Computed values

| formula | case | theory | remark | result |
|---|---|---|---|---|
| α-cristobalite SiO2(101) with 4.9 single silanols per nm² | etch step (*O)3ZrF + HF(g) → (*O)2ZrF2···*OH (HF adding across the Zr-O back bond; Zr in place of the reacting Si atom), 1.63 nm² cell | transition-state theory on HSE06-D3(BJ)//r2SCAN+rVV10 with a CCSD(T) cluster correction | r2SCAN+rVV10 missed its lab check on barriers; a lower adsorbed state, with the proton already passed, may exist; a lower path may exist | log10 of the rate constant of crossing the barrier in s⁻¹ (from the adsorbed state, 25 °C) 5.1; log10 of the rate constant of crossing the barrier in s⁻¹ (from the adsorbed state, 250 °C) 8.5; log10 of the rate constant of crossing the barrier in s⁻¹ (from the adsorbed state, 600 °C) 10.4 |
| Si(100)-(2×1), with one NH2 and one H on each dimer, and every NH2 on the same side of the row | etch step (*Si)2(*SiH)Si(NH2) + H2O(g) + H2O(g) → (*Si)2(*SiH)Si(OH) + H2O(g) + NH3(g) (H2O replacing NH2, with a second H2O as the proton's relay), 1.18 nm² cell | transition-state theory on HSE06-D3(BJ)//r2SCAN+rVV10 with a ωB97M-V cluster correction | r2SCAN+rVV10 missed its lab check on barriers | log10 of the rate constant of crossing the barrier in s⁻¹ (from the adsorbed state, 25 °C) -6.0; log10 of the rate constant of crossing the barrier in s⁻¹ (from the adsorbed state, 250 °C) 0.9; log10 of the rate constant of crossing the barrier in s⁻¹ (from the adsorbed state, 600 °C) 4.5 |
| clean InAs(110) | reaction P (adatom) + As (top layer) → P (top layer) + As (adatom) (an adatom's exchange into the top layer), 1.57 nm² cell | transition-state theory on RPBE//r2SCAN+rVV10 | not checked against measurements; a lower path may exist | log10 of the rate constant of crossing the barrier in s⁻¹ (400 °C) 8.1; log10 of the rate constant of crossing the barrier in s⁻¹ (550 °C) 8.9; log10 of the rate constant of crossing the barrier in s⁻¹ (700 °C) 9.4 |
| clean Ge(001)-(2×1) apart from the reaction site | reaction GeH2* → Ge* + H2(g) (elimination from an adsorbed fragment; the group's H leaves with one of its own H atoms) bridging the two atoms of one dimer (Ge and Ge), 2.56 nm² surface cell | transition-state theory on r2SCAN+rVV10 | not checked against measurements; the surface rearranged as it relaxed | log10 of the rate constant of crossing the barrier in s⁻¹ (300 °C) 4.0; log10 of the rate constant of crossing the barrier in s⁻¹ (400 °C) 5.4; log10 of the rate constant of crossing the barrier in s⁻¹ (500 °C) 6.4 |
| hydroxylated ZrO2 (monoclinic) (-111), 4.5 bridging OH/nm^2 | reaction O-H* + O-HfCl3* → (O)2HfCl2* + HCl (later ligand exchange; following O-H* + HfCl4 → O-HfCl3* + HCl; the grafted Hf is bonded to two O and one OH of the surface), 1.33 nm² surface cell | transition-state theory on RPBE//r2SCAN+rVV10 | r2SCAN+rVV10 missed its lab check on barriers; the products lie above the transition state; the saddle may be that of another motion | log10 of the rate constant of crossing the barrier in s⁻¹ (100 °C) -5.8; log10 of the rate constant of crossing the barrier in s⁻¹ (200 °C) -1.7; log10 of the rate constant of crossing the barrier in s⁻¹ (300 °C) 1.0; log10 of the rate constant of crossing the barrier in s⁻¹ (400 °C) 2.9 |
| hydroxylated bixbyite In2O3(111), with 3.4 bridging OH per nm² | reaction O-H* + Si2Cl6 → O-Si(SiCl3)Cl2* + HCl (first ligand exchange; SiCl3 = trichlorosilyl), 1.78 nm² cell | transition-state theory on r2SCAN+rVV10 | this method missed its lab check on barriers; other bonds change too | log10 of the rate constant of crossing the barrier in s⁻¹ (from the adsorbed state, 100 °C) 6.5; log10 of the rate constant of crossing the barrier in s⁻¹ (from the adsorbed state, 200 °C) 7.6; log10 of the rate constant of crossing the barrier in s⁻¹ (from the adsorbed state, 300 °C) 8.4; log10 of the rate constant of crossing the barrier in s⁻¹ (from the adsorbed state, 400 °C) 8.9 |
| clean Ru(0001) | reaction MoO2Cl* → MoO2* + Cl* (further dissociation; following MoO2Cl2 → MoO2Cl* + Cl*; the grafted Mo is bonded to three Ru of the surface), 1.01 nm² surface cell | transition-state theory on r2SCAN+rVV10 | not checked against measurements; a higher saddle may lie on the way | log10 of the rate constant of crossing the barrier in s⁻¹ (100 °C) 4.8; log10 of the rate constant of crossing the barrier in s⁻¹ (200 °C) 6.4; log10 of the rate constant of crossing the barrier in s⁻¹ (300 °C) 7.3; log10 of the rate constant of crossing the barrier in s⁻¹ (400 °C) 8.0 |
| H-terminated Si(001)-(2×1) apart from the reaction site, with one Sn atom in the nearest equivalent top-layer site not bonded to the reaction site | reaction Si2H6(g) → SiH3* + SiH3* (dissociative adsorption) at the two atoms of one dimer (bare Si and bare Si), 2.36 nm² surface cell | transition-state theory on HSE06-D3(BJ)//r2SCAN+rVV10 | r2SCAN+rVV10 missed its lab check on barriers | log10 of the rate constant of crossing the barrier in s⁻¹ (from the adsorbed state, 800 °C) 10.3; log10 of the rate constant of crossing the barrier in s⁻¹ (from the adsorbed state, 1000 °C) 10.7 |
| H-terminated Si(001)-(2×1) with nonrebonded SB steps | reaction H* + H* → H2(g) (recombinative desorption) at two neighbouring atoms of a step's edge (Ge-H and Ge-H), 4.73 nm² surface cell | transition-state theory on r2SCAN+rVV10 | this method missed its lab check on barriers; a spin crossing wasn't calculated; a state with two lone dangling bonds may have a lower, spin-polarized form | log10 of the rate constant of crossing the barrier in s⁻¹ (400 °C) -0.5; log10 of the rate constant of crossing the barrier in s⁻¹ (600 °C) 2.8; log10 of the rate constant of crossing the barrier in s⁻¹ (800 °C) 4.9; log10 of the rate constant of crossing the barrier in s⁻¹ (1000 °C) 6.3 |
| clean (110) face of InAs | reaction Zn (adatom) + In (top layer) → Zn (top layer) + In (adatom) (an adatom's exchange into the top layer), 1.57 nm² surface cell | transition-state theory on rev-vdW-DF2//r2SCAN+rVV10 | not checked against measurements | log10 of the rate constant of crossing the barrier in s⁻¹ (400 °C) 6.0; log10 of the rate constant of crossing the barrier in s⁻¹ (550 °C) 7.2; log10 of the rate constant of crossing the barrier in s⁻¹ (700 °C) 8.0 |
| W(110) + 0.9 F nm⁻² (terrace) | etch step *WF4 + *F → WF5(g) (the W is an adatom, and takes F from the terrace), 1.13 nm² surface cell | transition-state theory on RPBE//r2SCAN+rVV10 | not checked against measurements; a higher saddle may lie on the way; the products lie above the transition state | log10 of the rate constant of crossing the barrier in s⁻¹ (25 °C) -2.5; log10 of the rate constant of crossing the barrier in s⁻¹ (250 °C) 3.7; log10 of the rate constant of crossing the barrier in s⁻¹ (600 °C) 7.0 |
| Mo(110) + 0.9 F nm⁻² (terrace) | etch step *MoOF2 + *F → MoOF3(g) (the Mo is an adatom, and takes F from the terrace), 1.12 nm² surface cell | transition-state theory on r2SCAN+rVV10 | not checked against measurements; the products lie above the transition state | log10 of the rate constant of crossing the barrier in s⁻¹ (25 °C) 3.5; log10 of the rate constant of crossing the barrier in s⁻¹ (250 °C) 7.3; log10 of the rate constant of crossing the barrier in s⁻¹ (600 °C) 9.4 |
| otherwise H-covered 4H-SiC(000-1) | reaction Cl* + H* → HCl(g) (recombinative desorption) at two neighbouring top atoms (C-Cl and C-H), 0.98 nm² surface cell | transition-state theory on rev-vdW-DF2//r2SCAN+rVV10 | r2SCAN+rVV10 missed its lab check on barriers; its electronic state is in doubt; the products lie above the transition state; the saddle may be that of another motion | log10 of the rate constant of crossing the barrier in s⁻¹ (1100 °C) 3.3; log10 of the rate constant of crossing the barrier in s⁻¹ (1350 °C) 5.2; log10 of the rate constant of crossing the barrier in s⁻¹ (1600 °C) 6.7 |
| AlN(10-10) passivated with NH2 on Al and H on N, one on each top-layer atom | reaction N-H* + TiCl4 → N-TiCl3* + HCl (first ligand exchange), 0.93 nm² surface cell | transition-state theory on HSE06-D3(BJ)//r2SCAN+rVV10 | r2SCAN+rVV10 missed its lab check on barriers; other bonds change too; the products lie above the transition state | log10 of the rate constant of crossing the barrier in s⁻¹ (from the adsorbed state, 100 °C) 6.1; log10 of the rate constant of crossing the barrier in s⁻¹ (from the adsorbed state, 200 °C) 7.4; log10 of the rate constant of crossing the barrier in s⁻¹ (from the adsorbed state, 300 °C) 8.3; log10 of the rate constant of crossing the barrier in s⁻¹ (from the adsorbed state, 400 °C) 8.9 |
| hydroxylated (0001) surface of α-Al2O3 with a bridging OH density of 15.3 nm⁻² | reaction O-H* + O-Si(OEt)3* → (O)2Si(OEt)2* + EtOH (later ligand exchange; following O-H* + Si(OEt)4 → O-Si(OEt)3* + EtOH; the grafted Si is bonded to one O of the surface), 1.37 nm² surface cell | transition-state theory on HSE06-D3(BJ)//r2SCAN+rVV10 | r2SCAN+rVV10 missed its lab check on barriers | log10 of the rate constant of crossing the barrier in s⁻¹ (100 °C) -2.8; log10 of the rate constant of crossing the barrier in s⁻¹ (200 °C) 0.4; log10 of the rate constant of crossing the barrier in s⁻¹ (300 °C) 2.4; log10 of the rate constant of crossing the barrier in s⁻¹ (400 °C) 3.9 |
| uncovered monoclinic WO3(001) | reaction MoO2Cl2 → MoO2Cl* + Cl* (dissociative adsorption), 1.08 nm² surface cell | transition-state theory on r2SCAN+rVV10 | this method missed its lab check on barriers | log10 of the rate constant of crossing the barrier in s⁻¹ (from the adsorbed state, 100 °C) 6.1; log10 of the rate constant of crossing the barrier in s⁻¹ (from the adsorbed state, 200 °C) 7.2; log10 of the rate constant of crossing the barrier in s⁻¹ (from the adsorbed state, 300 °C) 8.0; log10 of the rate constant of crossing the barrier in s⁻¹ (from the adsorbed state, 400 °C) 8.5 |
| fluorinated β-Ga2O3(010) with 11.6 F/nm² | ligand transfer F* + HCOOH → HCOO* + HF, which hands HCOO to a top Ga atom (originally bonded to 3 F and 2 O), 1.37 nm² surface cell | transition-state theory on r2SCAN+rVV10 | this method missed its lab check on barriers; a lower path may exist; the barrier may be largely the molecule's release from another site; the saddle may be that of another motion; the surface is metastable, as it has a lower form | log10 of the rate constant of crossing the barrier in s⁻¹ (from the adsorbed state, 150 °C) 0.7; log10 of the rate constant of crossing the barrier in s⁻¹ (from the adsorbed state, 250 °C) 3.0; log10 of the rate constant of crossing the barrier in s⁻¹ (from the adsorbed state, 350 °C) 4.6 |
| beta-Si3N4 (0001) surface, 6.0 NH2/nm² + 6.0 NH/nm² | reaction N-H* + CoCp2 → N-Co(C5H5)* + CpH (first ligand exchange), 1.50 nm² surface cell | transition-state theory on r2SCAN+rVV10 | this method missed its lab check on barriers; a spin crossing wasn't calculated | log10 of the rate constant of crossing the barrier in s⁻¹ (from the adsorbed state, 100 °C) -12.9; log10 of the rate constant of crossing the barrier in s⁻¹ (from the adsorbed state, 200 °C) -7.6; log10 of the rate constant of crossing the barrier in s⁻¹ (from the adsorbed state, 300 °C) -4.1; log10 of the rate constant of crossing the barrier in s⁻¹ (from the adsorbed state, 400 °C) -1.7 |
| otherwise clean silicon (001)-2×1 surface with one phosphorus atom just beneath the site | reaction SiH2Cl* → SiHCl* + H* (decomposition of an adsorbed fragment; the group's H moves to a surface Si atom that is three or more bonds from its site, and its Si atom bonds to a surface Si atom that is two bonds from its site) at the two atoms of one dimer (Si-SiH2Cl and Si-Cl), 2.36 nm² surface cell | transition-state theory on RPBE//r2SCAN+rVV10 | r2SCAN+rVV10 missed its lab check on barriers; a bare dimer is flat rather than buckled in some state; a spin crossing wasn't calculated; its electronic state is in doubt | log10 of the rate constant of crossing the barrier in s⁻¹ (400 °C) 6.0; log10 of the rate constant of crossing the barrier in s⁻¹ (600 °C) 7.6; log10 of the rate constant of crossing the barrier in s⁻¹ (800 °C) 8.6; log10 of the rate constant of crossing the barrier in s⁻¹ (1000 °C) 9.3 |
| clean (110) face of AlAs | reaction N (adatom) + As (top layer) → N (top layer) + As (adatom) (an adatom's exchange into the top layer), 1.36 nm² surface cell | transition-state theory on HSE06-D3(BJ)//r2SCAN+rVV10 | not checked against measurements; a lower path may exist | log10 of the rate constant of crossing the barrier in s⁻¹ (400 °C) 10.7; log10 of the rate constant of crossing the barrier in s⁻¹ (550 °C) 11.1; log10 of the rate constant of crossing the barrier in s⁻¹ (700 °C) 11.3 |
| uncovered monoclinic HfO2(-111) | reaction HfCl4 → HfCl3* + Cl* (dissociative adsorption), 1.31 nm² surface cell | transition-state theory on RPBE//r2SCAN+rVV10 | r2SCAN+rVV10 missed its lab check on barriers; a lower path may exist | log10 of the rate constant of crossing the barrier in s⁻¹ (from the adsorbed state, 100 °C) 4.7; log10 of the rate constant of crossing the barrier in s⁻¹ (from the adsorbed state, 200 °C) 6.3; log10 of the rate constant of crossing the barrier in s⁻¹ (from the adsorbed state, 300 °C) 7.4; log10 of the rate constant of crossing the barrier in s⁻¹ (from the adsorbed state, 400 °C) 8.1 |
| hydroxylated wurtzite ZnO(0001), OH_br density = 5.6 nm⁻² (br = bridging) | reaction O-H* + O-GaMe2* → (O)2GaMe* + CH4 (later ligand exchange; following O-H* + GaMe3 → O-GaMe2* + CH4; the grafted Ga is bonded to one O and one OH of the surface), 1.08 nm² surface cell | transition-state theory on rev-vdW-DF2//r2SCAN+rVV10 | r2SCAN+rVV10 missed its lab check on barriers; may be largely strain; the polar slab has an unscreened field | log10 of the rate constant of crossing the barrier in s⁻¹ (from an intermediate, 100 °C) -1.2; log10 of the rate constant of crossing the barrier in s⁻¹ (from an intermediate, 200 °C) 1.6; log10 of the rate constant of crossing the barrier in s⁻¹ (from an intermediate, 300 °C) 3.5; log10 of the rate constant of crossing the barrier in s⁻¹ (from an intermediate, 400 °C) 4.7 |
| (100) HfF4 | ligand transfer F* + Si(CH3)4 → CH3* + SiF(CH3)3, which hands CH3 to a top Hf atom (originally bonded to 6 F), 1.52 nm² surface cell | transition-state theory on HSE06-D3(BJ)//r2SCAN+rVV10 | r2SCAN+rVV10 missed its lab check on barriers | log10 of the rate constant of crossing the barrier in s⁻¹ (from the adsorbed state, 150 °C) -5.7; log10 of the rate constant of crossing the barrier in s⁻¹ (from the adsorbed state, 250 °C) -2.4; log10 of the rate constant of crossing the barrier in s⁻¹ (from the adsorbed state, 350 °C) -0.1 |